{"compound": "orthorhombic Ba2Ca3Zn2", "space_group": "Cmmm", "method": "r2SCAN", "magnitude of the Zn quadrupole coupling constant [MHz]": 1.05, "maximum zinc nuclear quadrupole resonance (NQR) frequency [MHz]": 0.296}
{"compound": "orthorhombic Rb2AgCuCl4", "space_group": "Fddd", "method": "r2SCAN+rVV10 shifted to the HSE06 gap", "a-axis refractive index at 589 nm": 1.74, "refractive index for 589 nm light polarised parallel to the b-axis": 1.73, "refractive index n in the crystallographic c direction at λ = 589 nm": 1.71}